Calculated properties

Co₅Pt₄ (#139)
functional: r²SCAN
electric field gradient V_zz at Pt: -4.04 ×10²¹ V/m²
asymmetry parameter of the electric field gradient at Pt: 0.93

MnZn₁₅ (#187)
functional: r²SCAN
E: 111 GPa
universal elastic anisotropy (A_U): 0.07

Y₂ScAu₂ (#127)
functional: r²SCAN
electric field gradient V_zz at Au: 25.6 ×10²¹ V/m²
asymmetry parameter of the electric field gradient at Au: 0.00
size of the Au NMR quadrupolar coupling C_Q: 338 MHz
highest pure quadrupole resonance frequency of gold: 169 MHz

ScCo2IrB (P4/mmm)
functional: r2SCAN+SOC
MAE/V: 0.20 MJ/m³
magnetocrystalline anisotropy (MCA): 0.039 meV per magnetic atom

C₃H₃KO₃ (potassium pyruvate) (#14), n-type carriers
functional: HSE06+SOC
Seebeck coefficient at 300 K and a carrier concentration of 1e+18 cm⁻³: -644 μV/K
Seebeck coefficient at 300 K and a carrier concentration of 1e+19 cm⁻³: -445 μV/K
Seebeck coefficient at 300 K and a carrier concentration of 1e+20 cm⁻³: -247 μV/K
Seebeck coefficient at 300 K and a carrier concentration of 1e+21 cm⁻³: -68 μV/K

Ca₃Al₂As₄ (#15), Hᵢ
functional: r2SCAN with HSE06 band edges
trap level E_t − E_v (+/-): 0.36 eV
trap depth E_c − E_t (+/-): 1.37 eV

Ba₂TiSi₂O₈ (#100), Al_Si, Δμ at the growth limit of lowest defect ΔH_f
functional: r2SCAN with HSE06 band edges
defect formation enthalpy with the Fermi energy at midgap: 0.62 eV

scheelite-type barium tungstate (#88), Sm_Ba, Δμ at the growth limit of lowest defect ΔH_f
functional: r2SCAN with HSE06 band edges
remark: further charges may be stable
defect formation energy at the valence band maximum (q = 0): 1.14 eV

Li2OsBr6 (P-31m)
functional: r2SCAN+rVV10
electric field gradient V_zz at Os: -32.5 ×10²¹ V/m²
asymmetry parameter of the electric field gradient at Os: 0.95
size of the Os NMR quadrupolar coupling C_Q: 675 MHz
highest pure quadrupole resonance frequency of osmium: 384 MHz

wurtzite aluminum antimonide (#186), Mn_Al, Δμ at the growth limit of lowest defect ΔH_f
functional: r2SCAN+rVV10 with HSE06 band edges
remark: further charges may be stable
defect formation enthalpy with the Fermi energy at midgap: 0.52 eV

TaVAl (#74)
functional: r²SCAN
energy above hull (E_hull): 70 meV/atom

CoInTeO₆ (#149), holes in the valence band
functional: HSE06+SOC
peak thermoelectric power factor per relaxation time at 300 K: 20 ×10¹⁰ W/(m K² s)
peak thermoelectric power factor per relaxation time at 600 K: 30 ×10¹⁰ W/(m K² s)
peak thermoelectric power factor per relaxation time at 900 K: 31 ×10¹⁰ W/(m K² s)

K₂Hg₂HfI₆ (#12)
functional: r2SCAN+rVV10
electric field gradient V_zz at Hg: 3.87 ×10²¹ V/m²
asymmetry parameter of the electric field gradient at Hg: 0.68

TlVO2(SO4)·3H2O (P21)
functional: r²SCAN
rms atomic displacement of thallium per Cartesian direction at 0 K: 0.046 Å
rms atomic displacement of vanadium per Cartesian direction at 0 K: 0.044 Å
rms atomic displacement of hydrogen per Cartesian direction at 0 K: 0.142 Å
rms atomic displacement of sulfur per Cartesian direction at 0 K: 0.045 Å
rms atomic displacement of oxygen per Cartesian direction at 0 K: 0.069 Å

Y₂Mo₃O₁₂ (yttrium molybdate) (#32), calculated at 300 K
functional: r²SCAN
frequency below which phonons contribute 90% of κ_L: 174 cm-1

film of Fm-3m Cu(110) on I23 Bi₁₂SiO₂₀(110)
functional: r2SCAN+rVV10 with HSE06 band edges
remark: this method failed a lab check: a barrier's change between two metals on one substrate
n-type barrier height: 0.98 eV

CuAgAuZn (#119)
functional: r²SCAN
electric field gradient V_zz at Au: 3.01 ×10²¹ V/m²
asymmetry parameter of the electric field gradient at Au: 0.00
size of the Au NMR quadrupolar coupling C_Q: 39.8 MHz
highest pure quadrupole resonance frequency of gold: 19.9 MHz
electric field gradient V_zz at Zn: -0.17 ×10²¹ V/m²

La₅In₂Bi (#140)
functional: r²SCAN
size of the Bi NMR quadrupolar coupling C_Q: 181 MHz
highest pure quadrupole resonance frequency of bismuth: 30.2 MHz

ScFe₂BC (#63)
functional: r2SCAN+SOC
m_orb(B) for M ∥ b: -0.004 μB
Fe orbital moment for magnetization along the a axis: 0.026 μB
B orbital moment for magnetization along the a axis: -0.001 μB

Ca2Au2Sb (Immm)
functional: r2SCAN+rVV10
size of the Au NMR quadrupolar coupling C_Q: 464 MHz
highest pure quadrupole resonance frequency of gold: 246 MHz

chalcopyrite AgGaS2 (I-42d), on the r2SCAN structure
functional: G0W0@r2SCAN
calculated minimum direct band gap: 2.59 eV
measured: band gap = 2.56 eV

Zr₂CrPt₉ (#123)
functional: r²SCAN
size of the Cr NMR quadrupolar coupling C_Q: 7.76 MHz
highest pure quadrupole resonance frequency of chromium: 3.88 MHz

Sc₃IrCu₂ (#164), 193Ir Mössbauer parameters
functional: r²SCAN
ΔE_Q(Ir): -0.05 mm/s

La₂Ti₂SiO₉ (#12), V_Si
functional: r2SCAN with HSE06 band edges
number of unpaired electrons in the +4 charge state: 2

ScTaO₄ (scandium tantalate) (#30), Cl_O, 4c position, (x, y, z) = (0.19, 0.21, 0.29)
functional: r2SCAN with HSE06 band edges
remark: further charges may be stable
S (Huang–Rhys, lower bound) for h⁺ capture at q = 0: 10.1

MgPd5Au2 (Pbam)
functional: r²SCAN
size of the Au NMR quadrupolar coupling C_Q: 72.7 MHz
highest pure quadrupole resonance frequency of gold: 36.6 MHz

half-Heusler ZrNiSn (F-43m), on the r2SCAN structure
functional: G0W0@HSE06
calculated band gap: 0.8 eV
measured: band gap = 0.66 eV (half-Heusler, single crystal, ARPES)

cubic STO (#221), Ni_Sr, Δμ at the growth limit of lowest defect ΔH_f
functional: r2SCAN with HSE06 band edges
remark: The perfect crystal gains by a distortion that a defect or a carrier set off in another calculation, so it is probably unstable at 0 K, and these numbers are for the undistorted form
defect formation energy at the valence band maximum (q = +2): -0.77 eV
defect formation energy at the valence band maximum (q = +1): -0.04 eV

YIr₄Si₂ (#136), 193Ir Mössbauer parameters
functional: r²SCAN
ΔE_Q(Ir): -2.33 mm/s
electric field gradient V_zz at Ir: -14.7 ×10²¹ V/m²
asymmetry parameter of the electric field gradient at Ir: 0.40

K₂OsO₂Cl₄ (#139)
functional: r²SCAN
size of the Os NMR quadrupolar coupling C_Q: 1475 MHz
highest pure quadrupole resonance frequency of osmium: 738 MHz

NiRh3Zn4 (P4/mmm)
functional: r²SCAN
lowest plasmon energy: 18.50 eV

witherite (barium carbonate) (#62), Cuᵢ, Δμ at the growth limit of lowest defect ΔH_f
functional: r2SCAN with HSE06 band edges
remark: further charges may be stable
defect formation energy at the valence band maximum (q = +2): -1.76 eV
defect formation energy at the valence band maximum (q = +1): -0.72 eV